{"compound": "FeNi₅Ga₂", "space_group": "I4/mmm", "system": "(100) surface, 5.5 Å thick layer", "method": "GGA-PBEsol", "mean NN distance [Å]": 2.394, "distance between the top and bottom atomic planes of the slab [Å]": 4.270, "closest atom–atom distance [Å]": 2.355}
{"compound": "Sc3Co2Si4", "space_group": "C2/m", "system": "(010) surface, 7.8 Å film", "method": "r²SCAN", "mean NN distance [Å]": 2.398, "distance between the top and bottom atomic planes of the slab [Å]": 6.064, "closest atom–atom distance [Å]": 2.143}
{"compound": "LiLuTe₂", "space_group": "R3̄m", "system": "(112̄0) surface, 10.5 Å thick layer", "method": "HSE", "mean NN distance [Å]": 2.877, "distance between the top and bottom atomic planes of the slab [Å]": 8.914, "closest atom–atom distance [Å]": 2.796}
{"compound": "inverse perovskite Sr₃GeO", "space_group": "Pnma", "system": "(100) surface, 7.1 Å thick layer", "method": "HSE", "mean NN distance [Å]": 2.596, "distance between the top and bottom atomic planes of the slab [Å]": 6.099, "closest atom–atom distance [Å]": 2.392}
{"compound": "Ga2AlBAs4", "space_group": "Cm", "system": "(010) surface, 5.7 Å film", "method": "HSE", "mean NN distance [Å]": 2.253, "distance between the top and bottom atomic planes of the slab [Å]": 4.549, "closest atom–atom distance [Å]": 2.041}
{"compound": "Hf8Sn", "space_group": "I4/mmm", "system": "(101) surface, 7.8 Å film", "method": "r²SCAN", "mean NN distance [Å]": 2.968, "distance between the top and bottom atomic planes of the slab [Å]": 6.184, "closest atom–atom distance [Å]": 2.939}
{"compound": "Nb4GaGe", "space_group": "P4/mcc", "system": "(101) surface, 4.0 Å film", "method": "r²SCAN", "mean NN distance [Å]": 2.542, "distance between the top and bottom atomic planes of the slab [Å]": 2.756, "closest atom–atom distance [Å]": 2.456}
{"compound": "CuBiSeTe", "space_group": "R3̄m", "system": "2D form, 1 monolayer", "method": "HSE06+D3", "mean NN distance [Å]": 2.723, "separation of the outermost nuclei along the surface normal [Å]": 10.83, "unit-cell parameter a [Å]": 4.219}
{"compound": "AuAg4", "system": "(001) film, about 10 Å thick ({100} on the underlying cubic axes), with Cu for the outermost Ag", "method": "GGA-PBEsol", "mean NN distance [Å]": 2.667, "separation of the outermost nuclei along the surface normal [Å]": 7.513, "substituent–host nearest-neighbor distance in the film [Å]": 2.620}
{"compound": "MgCu₂SiS₄", "space_group": "I4̄2m", "system": "(100) surface, 10.8 Å thick layer", "method": "r²SCAN", "mean NN distance [Å]": 2.181, "distance between the top and bottom atomic planes of the slab [Å]": 10.83, "closest atom–atom distance [Å]": 2.075}
{"compound": "Ru₃RhPt₂", "space_group": "P3m1", "system": "(112̄0) surface, 5.4 Å thick layer", "method": "r²SCAN", "mean NN distance [Å]": 2.539, "distance between the top and bottom atomic planes of the slab [Å]": 4.050, "closest atom–atom distance [Å]": 2.452}
{"compound": "CuAsO₄", "space_group": "I4₁md", "system": "(110) surface, 4.5 Å thick layer", "method": "r²SCAN", "mean NN distance [Å]": 1.776, "distance between the top and bottom atomic planes of the slab [Å]": 4.137, "closest atom–atom distance [Å]": 1.727}
{"compound": "KNaSmTaO₅", "space_group": "P4/nmm", "system": "(100) surface, 8.5 Å thick layer", "method": "GGA-PBEsol", "mean NN distance [Å]": 2.076, "closest atom–atom distance [Å]": 1.808}
{"compound": "ordered Hf₀.₂Ti₀.₈N", "space_group": "I4/mmm", "system": "(110) surface, 8.6 Å thick layer", "method": "r²SCAN", "mean NN distance [Å]": 2.047, "distance between the top and bottom atomic planes of the slab [Å]": 6.721, "closest atom–atom distance [Å]": 1.955}
{"compound": "Fe₂Pt₃", "space_group": "Fdd2", "system": "(100) surface, 9.2 Å thick layer", "method": "r²SCAN", "mean NN distance [Å]": 2.546, "distance between the top and bottom atomic planes of the slab [Å]": 7.038, "closest atom–atom distance [Å]": 2.470}
{"compound": "Nb3Si2", "space_group": "P4/mbm", "system": "(100) surface, 6.7 Å film", "method": "r²SCAN", "mean NN distance [Å]": 2.534, "distance between the top and bottom atomic planes of the slab [Å]": 5.204, "closest atom–atom distance [Å]": 2.446}
{"compound": "La₂Co₂Ge₂N", "space_group": "C2/m", "system": "(010) surface, 7.9 Å thick layer", "method": "r²SCAN", "mean NN distance [Å]": 2.134, "distance between the top and bottom atomic planes of the slab [Å]": 6.115, "closest atom–atom distance [Å]": 1.709}
{"compound": "IrRh₃", "space_group": "I4/mmm", "system": "(100) surface, 5.7 Å thick layer", "method": "r²SCAN", "mean NN distance [Å]": 2.620, "distance between the top and bottom atomic planes of the slab [Å]": 3.676, "closest atom–atom distance [Å]": 2.614}
{"compound": "Ba₂Ag₃Se₂S₂", "space_group": "I4/mmm", "system": "(100) surface, 7.1 Å thick layer", "method": "GGA-PBEsol", "mean NN distance [Å]": 2.635, "distance between the top and bottom atomic planes of the slab [Å]": 5.459, "closest atom–atom distance [Å]": 2.390}
{"compound": "As2O3", "space_group": "C2", "system": "sheet, 4 layers", "method": "HSE06+D3", "mean NN distance [Å]": 1.774, "separation of the outermost nuclei along the surface normal [Å]": 15.57, "mean layer spacing [Å]": 4.647}
{"compound": "RbK2SnSb3", "space_group": "Cm", "system": "(010) surface, 4.3 Å film", "method": "GGA-PBEsol", "mean NN distance [Å]": 3.073, "distance between the top and bottom atomic planes of the slab [Å]": 4.330, "closest atom–atom distance [Å]": 2.710}
{"compound": "dicobalt carbide (Co₂C)", "space_group": "Pnnm", "system": "(001) surface, 7.1 Å thick layer", "method": "GGA-PBEsol", "mean NN distance [Å]": 1.852, "distance between the top and bottom atomic planes of the slab [Å]": 5.726, "closest atom–atom distance [Å]": 1.809}
{"compound": "K₂MnCl₄Br₂", "space_group": "I4/mmm", "system": "(101) surface, 22.6 Å thick layer", "method": "HSE", "mean NN distance [Å]": 2.551, "distance between the top and bottom atomic planes of the slab [Å]": 20.97, "closest atom–atom distance [Å]": 2.270}
{"compound": "wolfram (W)", "space_group": "Pm3̄n", "system": "(110) surface, 11.6 Å thick layer", "method": "r²SCAN", "mean NN distance [Å]": 2.567, "distance between the top and bottom atomic planes of the slab [Å]": 10.28, "closest atom–atom distance [Å]": 2.511}
{"compound": "CaMg₂Cu₂", "space_group": "I4/mmm", "system": "(100) surface, 4.2 Å thick layer", "method": "r²SCAN", "mean NN distance [Å]": 2.579, "distance between the top and bottom atomic planes of the slab [Å]": 2.225, "closest atom–atom distance [Å]": 2.352}
{"compound": "CoAuAgSn₂", "space_group": "P3m1", "system": "(112̄0) surface, 4.3 Å thick layer", "method": "r²SCAN", "mean NN distance [Å]": 2.697, "distance between the top and bottom atomic planes of the slab [Å]": 2.966, "closest atom–atom distance [Å]": 2.655}
{"compound": "Ca2ZnO3", "space_group": "Cmc21", "system": "(110) surface, 11.2 Å film", "method": "HSE", "mean NN distance [Å]": 2.055, "distance between the top and bottom atomic planes of the slab [Å]": 11.54, "closest atom–atom distance [Å]": 1.933}
{"compound": "La₂ScGe₂", "system": "thin (100)-oriented layer, ca. 8 Å thick, in the ordered crystal's own setting, outermost La sites occupied by Ce", "method": "GGA-PBEsol", "mean NN distance [Å]": 2.830, "separation of the outermost nuclei along the surface normal [Å]": 6.120, "substituent–host nearest-neighbor distance in the film [Å]": 3.012}
{"compound": "Ti4Fe2As3", "system": "(010) film, about 11 Å thick ({10-10} on the underlying hexagonal axes), with Hf for the outermost Ti", "method": "GGA-PBEsol", "mean NN distance [Å]": 2.481, "separation of the outermost nuclei along the surface normal [Å]": 10.14, "substituent–host nearest-neighbor distance in the film [Å]": 2.770}
{"compound": "Mo₃CoNi₂Si₃", "space_group": "Imm2", "system": "(010) surface, 8.1 Å thick layer", "method": "r²SCAN", "mean NN distance [Å]": 2.345, "distance between the top and bottom atomic planes of the slab [Å]": 6.674, "closest atom–atom distance [Å]": 2.249}
{"compound": "BaAu₂SnS₄", "space_group": "I222", "system": "(010) surface, 3.8 Å thick layer", "method": "HSE", "mean NN distance [Å]": 2.436, "distance between the top and bottom atomic planes of the slab [Å]": 2.596, "closest atom–atom distance [Å]": 2.314}
{"compound": "NbRu₃", "space_group": "I4/mmm", "system": "(100) surface, 5.8 Å thick layer", "method": "r²SCAN", "mean NN distance [Å]": 2.657, "distance between the top and bottom atomic planes of the slab [Å]": 3.753, "closest atom–atom distance [Å]": 2.647}